MgTiN<sub>2</sub> in #166, (0001) biaxial strain, ε = +3% by HSE06 hybrid DFT → cell length a 3.088 Å, cell parameter along the c axis 14.75 Å, theoretical density 4.097 g/cc, average distance from each atom to its closest neighbor 2.135 Å, shortest Ti–neighbor distance in the first coordination shell 2.101 Å, longest Ti–neighbour distance in the first coordination sphere 2.101 Å
GaCl<sub>2</sub>I in #12 by r²SCAN+D3(BJ) → cell length a 12.08 Å, unit cell dimension b 7.423 Å, cell parameter along the c axis 7.385 Å, theoretical density 3.230 g/cc, average distance from each atom to its closest neighbor 2.260 Å, β angle of the conventional unit cell 123.8 deg